Computed values

ZrCs2Te3 [Cmcm] | DFT (PBE) | enthalpy of formation -1.07 eV/atom
Pd2FeSc [I4/mmm] | DFT (PBE) | enthalpy of formation -0.43 eV/atom
MgMnPb [P4/nmm] | r2SCAN meta-GGA | enthalpy of formation -0.04 eV/atom
Li2MgTa2O7 [Cm] | r2SCAN meta-GGA | enthalpy of formation -2.90 eV/atom
Co2SeCl2 [I-4m2] | r2SCAN meta-GGA | enthalpy of formation -0.69 eV/atom
Al7Se10 [R32] | HSEsol | enthalpy of formation -0.97 eV/atom
Pd2IrMn3 [P4/mmm] | DFT (PBE) | enthalpy of formation -0.29 eV/atom
Lu3Ta2O10H [Pc] | r2SCANh | enthalpy of formation -3.35 eV/atom
RaFe4S7 [P1] | r2SCAN meta-GGA | enthalpy of formation -0.85 eV/atom
pyroxmangite (MnSiO3) [P-1] | r2SCAN+U | enthalpy of formation -2.71 eV/atom; vs experimental value: MnSiO3 (triclinic, P-1): formation enthalpy = -2.736 eV/atom (298 K)
CrNdOS [P4/nmm] | r2SCAN meta-GGA | enthalpy of formation -2.25 eV/atom
PaInF6 [R-3] | r2SCAN meta-GGA | enthalpy of formation -3.47 eV/atom